Pt5Se4 (space group P21/c), r2SCAN structure, axes b < a < c
functional: HSE06 + Boltzmann transport with a constant mean free path
remark: the same calculation in r2SCAN missed its lab check
apparent carrier density from the size of the mean Hall coefficient at 295 K: 4.18 ×10²² cm⁻³
Hall mobility at 295 K per nm of mean free path: 0.609 cm²/(V s)

rubidium hexabromoantimonate(IV) (space group Fm-3m), structure optimized with r2SCAN
functional: PBEsol + Boltzmann transport with a constant mean free path
remark: the same calculation in r2SCAN missed its lab check; without dispersion, so weakly bound layers or chains may lie too far apart
apparent carrier density from the size of the mean Hall coefficient at 295 K: 1.12 ×10²² cm⁻³
Hall mobility at 295 K per nm of mean free path: 0.852 cm²/(V s)

Re2P (space group Pnma), r2SCAN structure, axes b < a < c
functional: LAK + Boltzmann transport with a constant mean free path
remark: the same calculation in r2SCAN missed its lab check
apparent carrier density from the size of the mean Hall coefficient at 295 K: 6.91 ×10²² cm⁻³
Hall mobility at 295 K per nm of mean free path: 0.680 cm²/(V s)

Hg4Ni (space group Im-3m), structure optimized with r2SCAN
functional: PBEsol + Boltzmann transport with a constant mean free path
remark: the same calculation in r2SCAN missed its lab check
apparent carrier density from the size of the mean Hall coefficient at 295 K: 0.935 ×10²² cm⁻³
Hall mobility at 295 K per nm of mean free path: 2.70 cm²/(V s)

LaIr2Si2 (space group I4/mmm), r2SCAN structure
functional: HSE06 + Boltzmann transport with a constant mean free path
remark: the same calculation in r2SCAN missed its lab check; so anisotropic that a polycrystal's value can lie far from the mean
apparent carrier density from the size of the mean Hall coefficient at 295 K: 2.04 ×10²² cm⁻³
Hall mobility at 295 K per nm of mean free path: 1.63 cm²/(V s)

BiLa2N (space group P4/nmm), structure optimized with r2SCAN
functional: r2SCAN + Boltzmann transport with a constant mean free path
remark: this method missed its lab check; without dispersion, so weakly bound layers or chains may lie too far apart; its Fermi surface is small, so slight doping could change this greatly; it has a gap, or nearly one, in some functional, so may be no metal; the bands' parts of the mean Hall coefficient nearly cancel, so unequal scattering could change even its sign
apparent carrier density from the size of the mean Hall coefficient at 295 K: 0.0568 ×10²² cm⁻³
Hall mobility at 295 K per nm of mean free path: 2.61 cm²/(V s)

VYB4 (space group Pbam), r2SCAN-relaxed structure, c < a < b
functional: r2SCAN+SOC + Boltzmann transport with a constant mean free path
remark: the same calculation in r2SCAN missed its lab check; so anisotropic that a polycrystal's value can lie far from the mean
apparent carrier density from the size of the mean Hall coefficient at 295 K: 0.660 ×10²² cm⁻³
Hall mobility at 295 K per nm of mean free path: 2.18 cm²/(V s)

Rh5Ge3 (space group Pbam), r2SCAN-relaxed structure, c < a < b
functional: PBEsol + Boltzmann transport with a constant mean free path
remark: the same calculation in r2SCAN missed its lab check
apparent carrier density from the size of the mean Hall coefficient at 295 K: 5.55 ×10²² cm⁻³
Hall mobility at 295 K per nm of mean free path: 0.563 cm²/(V s)